compound & symmetry & method & magnetic moment [μB/atom] \\
\hline
trigonal zirconium aluminum carbide (ZrAl$_4$C$_4$) & P$\bar{3}$m1 & r²SCAN & 0.00 \\
orthorhombic Zr$_2$Ni$_3$ intermetallic & Fdd2 & r²SCAN & 0.00 \\